- the aqueous cleavage of the Si-Ge bond of SiH2(OH)-GeH3 (a cluster model of SiGe) by F⁻, 3 further explicit waters, etchant at 1 mol/L, associative path: ωB97M-V/C-PCM//B3LYP-D4 (remark: this method missed its lab check) Gibbs free energy of the reactant complex relative to the separated reactants at 25 °C 21.3 kJ/mol, G_rel of the 1st intermediate (adduct, T = 25 °C, referenced to separated reactants) 22.0 kJ/mol, free energy of the second transition state (Si–Ge bond breaking) relative to the isolated reactants at 25 °C 21.3 kJ/mol, relative Gibbs energy ΔG of INT2 (bond cleaved, incoming group bound to the central atom, 25 °C, separated reactants as zero) 10.4 kJ/mol, Gibbs free energy of TS3 (H transfer) relative to the separated reactants at 25 °C 14.7 kJ/mol, ΔGPC relative to isolated reactants (T = 25 °C) -54.1 kJ/mol
- a-InGaZnO4 at a low density of 5.24 g/cm³, In atom (bonded to 6 O; 3.40 Å from the defect) at an O vacancy holding two H (charge 0; as two H on metals; the missing O was bonded to 1 In, 1 Ga and 1 Zn; nearest metals Ga at 1.7 Å, Zn at 1.8 Å, In at 2.7 Å, Zn at 2.8 Å and In at 3.5 Å): DFT-r2SCAN (remark: not checked against measurements; a learned potential made the glass; with the core hole its sign may differ) initial-state indium 1s core-electron binding energy minus its mean value in the film without defects -0.26 eV, initial-state In 1s core-level binding energy shift relative to the same atom in the defect-free structure -0.04 eV